Computed values

We ran DFT-HSE06 on La2U2Se7 [Imm2] and found that its calculated band-gap energy is 0.83 eV. When PtBiAs [P213] is calculated with DFT-HSE06, the calculated band-gap energy is 0.00 eV. When VBr2Cl [Cmcm] is calculated with DFT-HSE06, the calculated band-gap energy is 2.63 eV. We ran DFT-HSE06 on Li5CuS3 [C2/c] and found that its calculated band-gap energy is 3.46 eV.